Simulation summary

Within DD-RSH-CAM, a W_i center in scandium aluminum nitride ScAl7N8 (Cm) (an ordered alloy) is found to have a minimum W–N interatomic distance in charge state +6 of 1.81 Å, a minimum W–N interatomic distance in charge state +5 of 1.83 Å, a minimum W–N interatomic distance in charge state +4 of 2.00 Å, a minimum W–N interatomic distance in charge state +3 of 2.12 Å, a minimum W–N interatomic distance in charge state +2 of 2.15 Å and a minimum W–N interatomic distance in charge state +1 of 2.27 Å.
The reaction [C6H6N]* + Ru(tmm)(CO)3 → [C6H6N]Ru(tmm)(CO)2* + CO (Ru(tmm)(CO)3 = tricarbonyl(trimethylenemethane)ruthenium) at a full inhibitor layer of aniline (bound by aniline + OH* → C6H6N* + H2O; 2.3 per nm²) on hydroxylated monoclinic ZrO2(-111), with 4.5 bridging OH per nm² (1.33 nm² cell) was studied in r2SCAN+rVV10 (remark: not checked against measurements), where its final-state energy with products adsorbed, relative to reactants at infinite separation equals 0.71 eV.
O at the Σ7 (111) twist grain boundary in fcc Cu (0.86 solute atoms per nm²) was studied in RPBE (remark: the same calculation in r2SCAN missed its lab check), where its minimum segregation energy over all sites, relative to the most stable bulk Cu site (negative if bound) equals -0.67 eV.
Within r2SCAN with HSE06 band edges + a hydrogenic model with r2SCAN's band mass, an Al_Si center in zinc blende GeSi (remark: this method missed its lab check) is found to have a (1-/0) thermodynamic transition level above the valence band edge of 0.03 eV and a (1-/0) thermodynamic transition level below the conduction band edge of 1.06 eV.